Computed values

| Crystal | Space group | Functional | Result |
|---|---|---|---|
| cubic SrCaMgAl | F$\bar{4}$3m | r²SCAN | interband imaginary permittivity ε″ at 0.5 eV 71; interband imaginary permittivity ε″ at 0.75 eV 30; interband imaginary permittivity ε″ at 1 eV 16; interband imaginary permittivity ε″ at 1.25 eV 11; interband imaginary permittivity ε″ at 1.5 eV 16; interband imaginary permittivity ε″ at 2 eV 20 |
| Y3Ge3Si2 | P-62m | r²SCAN | interband imaginary permittivity ε″ at 3 eV 14; interband imaginary permittivity ε″ at 5 eV 9.3 |
| orthorhombic Ta$_2$RhPt | Cmmm | r²SCAN | interband imaginary permittivity ε″ at 0.5 eV 25; interband imaginary permittivity ε″ at 0.75 eV 19; interband imaginary permittivity ε″ at 1 eV 21; interband imaginary permittivity ε″ at 1.25 eV 21; interband imaginary permittivity ε″ at 1.5 eV 23; interband imaginary permittivity ε″ at 2 eV 32 |
| hexagonal NbRuGa | P$\bar{6}$2m | r²SCAN | interband imaginary permittivity ε″ at 3 eV 23; interband imaginary permittivity ε″ at 5 eV 12 |
| tetragonal Ag$_5$Te$_3$ | I4/mcm | r²SCAN+rVV10 | interband imaginary permittivity ε″ at 3 eV 16; interband imaginary permittivity ε″ at 5 eV 6.2 |
| monoclinic Ti$_4$W$_2$Si$_3$C$_3$ | C2/c | r²SCAN | interband imaginary permittivity ε″ at 0.5 eV 93; interband imaginary permittivity ε″ at 0.75 eV 44; interband imaginary permittivity ε″ at 1 eV 28; interband imaginary permittivity ε″ at 1.25 eV 21; interband imaginary permittivity ε″ at 1.5 eV 20; interband imaginary permittivity ε″ at 2 eV 17 |
| orthorhombic BaSr$_5$Zn$_6$ | Cmmm | r²SCAN | interband imaginary permittivity ε″ at 0.5 eV 65; interband imaginary permittivity ε″ at 0.75 eV 45; interband imaginary permittivity ε″ at 1 eV 22; interband imaginary permittivity ε″ at 1.25 eV 12; interband imaginary permittivity ε″ at 1.5 eV 9.4; interband imaginary permittivity ε″ at 2 eV 11 |
| tetragonal YMgPt$_2$ | P4/mmm | r²SCAN | interband imaginary permittivity ε″ at 3 eV 5.2; interband imaginary permittivity ε″ at 5 eV 7.6 |
| monoclinic Sr$_3$Zn$_4$In$_2$ | C2/m | r²SCAN | interband imaginary permittivity ε″ at 3 eV 7.3; interband imaginary permittivity ε″ at 5 eV 3.9 |
| tetragonal Pd$_3$Ge | I4/mcm | r²SCAN | interband imaginary permittivity ε″ at 0.5 eV 66; interband imaginary permittivity ε″ at 0.75 eV 56; interband imaginary permittivity ε″ at 1 eV 51; interband imaginary permittivity ε″ at 1.25 eV 42; interband imaginary permittivity ε″ at 1.5 eV 38; interband imaginary permittivity ε″ at 2 eV 29 |
| tetragonal Pd$_5$Au$_4$Al$_4$ | I4/m | r²SCAN | interband imaginary permittivity ε″ at 3 eV 10; interband imaginary permittivity ε″ at 5 eV 6.0 |
| rhombohedral LaPd$_4$In$_3$ | R$\bar{3}$m | r²SCAN | interband imaginary permittivity ε″ at 0.5 eV 64; interband imaginary permittivity ε″ at 0.75 eV 44; interband imaginary permittivity ε″ at 1 eV 39; interband imaginary permittivity ε″ at 1.25 eV 22; interband imaginary permittivity ε″ at 1.5 eV 13; interband imaginary permittivity ε″ at 2 eV 6.8 |
| orthorhombic BaCuIn$_4$ | Pmma | r²SCAN | interband imaginary permittivity ε″ at 0.5 eV 61; interband imaginary permittivity ε″ at 0.75 eV 47; interband imaginary permittivity ε″ at 1 eV 48; interband imaginary permittivity ε″ at 1.25 eV 44; interband imaginary permittivity ε″ at 1.5 eV 33; interband imaginary permittivity ε″ at 2 eV 31 |
| tetragonal Ti$_2$NbZnN | P4/mmm | r²SCAN | interband imaginary permittivity ε″ at 0.5 eV 63; interband imaginary permittivity ε″ at 0.75 eV 45; interband imaginary permittivity ε″ at 1 eV 28; interband imaginary permittivity ε″ at 1.25 eV 24; interband imaginary permittivity ε″ at 1.5 eV 23; interband imaginary permittivity ε″ at 2 eV 27 |
| Pd6PtGa | P4/mmm | r²SCAN | interband imaginary permittivity ε″ at 0.5 eV 106; interband imaginary permittivity ε″ at 0.75 eV 67; interband imaginary permittivity ε″ at 1 eV 57; interband imaginary permittivity ε″ at 1.25 eV 38; interband imaginary permittivity ε″ at 1.5 eV 31; interband imaginary permittivity ε″ at 2 eV 18 |
| tetragonal Sr$_2$RhPdN | P4/mmm | r²SCAN | interband imaginary permittivity ε″ at 3 eV 7.4; interband imaginary permittivity ε″ at 5 eV 3.2 |